rev-vdW-DF2//r2SCAN+rVV10 run on amorphous WO3 with 4.1 OH per nm² (a model of tungsten's native oxide), carrying the product of O-H* + RuCpEt(CO)2 → O-Ru(C5H5)(CO)2* + C2H6, reaction Ru(C5H5)(CO)2* + H2 → RuH(CO)2* + CpH, in-plane cell area 1.46 nm² (remark: not checked against measurements; one patch of a glass that a learned potential made; the precursor's own reaction is doubtful) finished: overall energy change of reaction from isolated reactants to isolated products = 1.10 eV
transition-state theory on rev-vdW-DF2//r2SCAN+rVV10 run on clean (100)-oriented TiN surface, reaction RuCpEt(CO)2 → Ru(C5H5)(CO)2* + Et* (RuCpEt(CO)2 = dicarbonyl(cyclopentadienyl)(ethyl)ruthenium) at a full inhibitor layer of acetic acid (bound by AcOH → C2H3O2* + ½ H2; 5.6 per nm²), lateral cell area 1.78 nm², under 10 Pa of gas (remark: not checked against measurements; a product has no bond to the surface, and might desorb; an unconfirmed saddle; other bonds change too; the product can fall back, so it assumes a further step that takes 1 s; with estimated vibrations) finished: log10(net TOF / s⁻¹) at 150 °C, without competing reactions = -33.7, log10(net TOF / s⁻¹) at 250 °C, without competing reactions = -30.1, log10(net TOF / s⁻¹) at 350 °C, without competing reactions = -27.6
transition-state theory on r2SCAN+rVV10 run on amorphous Si3N4 with 4.3 NH2 and 4.3 NH per nm², bis(ethylcyclopentadienyl)ruthenium adsorbed on a full inhibitor layer of 1,2-ethanedithiol (bound by ethanedithiol + NH2* → C2H5S2* + NH3; 3.4 per nm²), less one molecule per cell,, 1.16 nm² cell (remark: not checked against measurements; one patch of a glass that a learned potential made; the reference layer relaxed to a lower form; the slab has a lower form; with estimated vibrations) finished: Arrhenius activation energy Ea,des for desorption of the intact molecule, T = 250 °C = 0.72 eV, log10 A (s⁻¹), molecular desorption, 250 °C = 18.2, log10 of the rate constant for non-dissociative desorption in s⁻¹ at 150 °C = 9.7, log10 of the rate constant for non-dissociative desorption in s⁻¹ at 250 °C = 11.3, log10 of the rate constant for non-dissociative desorption in s⁻¹ at 350 °C = 12.4
r2SCAN+rVV10 run on bare Ru(0001) surface, reaction [C6H5O3P]H* + Ru(EtCp)2 → [C6H5O3P]Ru(EtCp)* + EtCpH (Ru(EtCp)2 = bis(ethylcyclopentadienyl)ruthenium) at a full inhibitor layer of phenylphosphonic acid (bound by PhPO3H2 → PC6H6O3* + ½ H2; 1.9 per nm²), in-plane cell area 1.57 nm² (remark: not checked against measurements; from a constrained structure, not a true saddle) finished: saddle-point energy relative to the isolated reactants = 0.01 eV, activation barrier relative to the adsorbed state = 1.26 eV
transition-state theory on optB88-vdW//r2SCAN+rVV10 run on bare Cu(111) surface, reaction [C4H9S]* + AlH3(NMe3) → [C4H9S]AlH3* + NMe3 (AlH3(NMe3) = trihydrido(trimethylamine)aluminium) at a full inhibitor layer of butanethiol (bound by BuSH → C4H9S* + ½ H2; 6.1 per nm²), lateral cell area 1.48 nm², under 10 Pa of gas (remark: not checked against measurements; a higher saddle may lie on the way; with estimated vibrations) finished: log10 of the first-order rate constant for reaction of the adsorbed species, in s⁻¹, at 250 °C = -11.6
rev-vdW-DF2//r2SCAN+rVV10 run on hydroxylated hexagonal La2O3(0001) slab with a surface OH concentration of 10.0 nm⁻², reaction O-H* + HfCl4 → O-HfCl3* + HCl at a full inhibitor layer of aniline (bound by aniline + OH* → C6H6N* + H2O; 3.3 per nm²), less one molecule per cell,, in-plane cell area 1.20 nm² (remark: not checked against measurements; the slab has a lower form; the surface has many forms, and lower ones may exist) finished: overall energy change of reaction from isolated reactants to isolated products = -1.25 eV
transition-state theory on rev-vdW-DF2//r2SCAN+rVV10 run on bare Pnma-NiSi(010) (b < a, c), reaction MoO2Cl2 → MoOCl2* + O* at a full inhibitor layer of aniline (bound by aniline → C6H6N* + H*; 2.7 per nm²), less one molecule per cell,, lateral cell area 1.13 nm², under 10 Pa of gas (remark: not checked against measurements; the product can fall back, so it assumes a further step that takes 1 s; the slab has a lower form; with estimated vibrations) finished: log10(net TOF / s⁻¹) at 250 °C, without competing reactions = -4.6, log10(net TOF / s⁻¹) at 400 °C, without competing reactions = -3.6, log10(net TOF / s⁻¹) at 550 °C, without competing reactions = -3.4
transition-state theory on optB88-vdW//r2SCAN+rVV10 run on amorphous Si2N2O with 1.7 NH2, 3.4 OH and 3.4 NH per nm², reaction O-H* + MoOCl4 → O-MoCl4(OH)*, 1.18 nm² cell, gas at 10 Pa (remark: r2SCAN+rVV10 missed its lab check on sticking probabilities; a lower path may exist; its edge-sharing tetrahedra may be unusually reactive; one patch of a glass that a learned potential made; the slab has a lower form; with estimated vibrations) finished: log10 of the first-order rate constant for reaction of the adsorbed species, in s⁻¹, at 250 °C = 2.1
transition-state theory on HSE06-D3(BJ)//r2SCAN+rVV10 run on OH-terminated amorphous Al2O3 (7.2 OH nm⁻²), MoO2Cl2 adsorbed on a full inhibitor layer of (dimethylamino)dimethyl(octyl)silane (bound by SiMe2(nOct)(NMe2) + H* → SiC10H23* + C2H7N; 2.7 per nm²), lateral cell area 1.11 nm², under 10 Pa of gas (remark: not checked against measurements; one patch of a glass that a learned potential made; the slab has a lower form; with estimated vibrations) finished: log10 θeq of the intact molecule at 400 °C, neglecting reactions = -7.6
transition-state theory on HSE06-D3(BJ)//r2SCAN+rVV10 run on OH-terminated amorphous SiO2 (4.1 OH nm⁻²), reaction O-H* + SiH2I2 → O-SiH2I* + HI at a full inhibitor layer of (dimethylamino)trimethylsilane (bound by SiMe3(NMe2) + H* → SiC3H9* + C2H7N; 2.8 per nm²), lateral cell area 1.45 nm², under 10 Pa of gas (remark: not checked against measurements; one patch of a glass that a learned potential made; the slab has a lower form; with estimated vibrations) finished: log10(net TOF / s⁻¹) at 250 °C, without competing reactions = -10.9, log10(net TOF / s⁻¹) at 400 °C, without competing reactions = -8.7, log10(net TOF / s⁻¹) at 550 °C, without competing reactions = -7.3
transition-state theory on rev-vdW-DF2//r2SCAN+rVV10 run on Si0.5Ge0.5(100)-(2×1):H (1 H per dimer atom), reaction Ge-H* + MoO2Cl2 → Ge-(MoO2Cl2·H)*, lateral cell area 1.22 nm², under 10 Pa of gas (remark: this method missed its lab check on sticking probabilities; one random arrangement of the alloy; with estimated vibrations) finished: log10 of the first-order rate constant for reaction of the adsorbed species, in s⁻¹, at 250 °C = 4.0
r2SCAN+rVV10 run on hydroxylated monoclinic ZrO2(-111), with 4.5 bridging OH per nm², carrying the product of Ru(dmbd)(CO)3 → Ru(dmbd)(CO)2* + CO, reaction Ru(dmbd)(CO)2* + H2 → Ru(dmbd)(CO)(H2)* + CO, in-plane cell area 1.33 nm² finished: dTS(Ru–H) of the bond formed in the reaction = 2.28 angstrom, dTS(Ru–C) of the bond cleaved in the reaction = 2.44 angstrom, lower limit of the transition-state imaginary frequency = 227 cm^-1
r2SCAN+rVV10 run on bare Mo(110) surface, MoO2Br2 adsorbed on a full inhibitor layer of acetic acid (bound by AcOH → C2H3O* + O* + ½ H2; 3.9 per nm²), less one molecule per cell,, in-plane cell area 1.54 nm² finished: closest-contact distance r_min from adsorbate Mo to surface Mo = 2.83 angstrom
transition-state theory on optB88-vdW//r2SCAN+rVV10 run on bare W(110) surface, HfCl4 adsorbed on a full inhibitor layer of aniline (bound by aniline → C6H6N* + ½ H2; 2.7 per nm²), less one molecule per cell,, in-plane cell area 1.48 nm² (remark: not checked against measurements; with estimated vibrations) finished: Arrhenius activation energy Ea,des for desorption of the intact molecule, T = 250 °C = 2.27 eV, log10 of the rate constant for non-dissociative desorption in s⁻¹ at 150 °C = -8.7, log10 of the rate constant for non-dissociative desorption in s⁻¹ at 250 °C = -3.5, log10 of the rate constant for non-dissociative desorption in s⁻¹ at 350 °C = 0.0
transition-state theory on r2SCAN+rVV10 (no better than guessing on published processes) run on bare Mo(110) versus amorphous HfO2 with 6.7 F per nm², initial uptake of MoOCl4 with no inhibitor, precursor at 10 Pa (remark: this method missed its lab check on sticking probabilities; first steps on ideal surfaces, not a film's selectivity; one patch of a glass that a learned potential made; the limits are for a further step that takes 1 s or no time; the slab has a lower form; this approach missed its lab check on selectivity; uptake on Mo(110) may be too high; uptake on fluorinated HfO2 may be too low) finished: lower limit of log10 of the uptake rate on Mo(110) over that on fluorinated HfO2 at 400 °C = 0.5, lower limit of log10 of the uptake rate on Mo(110) over that on fluorinated HfO2 at 550 °C = 1.1, upper bound on log10 of the ratio of the uptake rate on Mo(110) to that on fluorinated HfO2 at 400 °C = 3.0, upper bound on log10 of the ratio of the uptake rate on Mo(110) to that on fluorinated HfO2 at 550 °C = 5.4
transition-state theory on r2SCAN+rVV10 run on OH-terminated amorphous HfO2 (6.7 OH nm⁻²), reaction [C4H9S]* + ZrCp(NMe2)3 → NMe2* + [C4H9S]Zr(C5H5)(NMe2)2 (ZrCp(NMe2)3 = (cyclopentadienyl)tris(dimethylamido)zirconium) at a full inhibitor layer of butanethiol (bound by BuSH + OH* → C4H9S* + H2O; 3.3 per nm²), lateral cell area 1.19 nm², under 10 Pa of gas (remark: not checked against measurements; from a constrained structure, not a true saddle; one patch of a glass that a learned potential made; with estimated vibrations) finished: log10(net TOF / s⁻¹) at 150 °C, without competing reactions = -11.8, log10(net TOF / s⁻¹) at 250 °C, without competing reactions = -10.6, log10(net TOF / s⁻¹) at 350 °C, without competing reactions = -9.7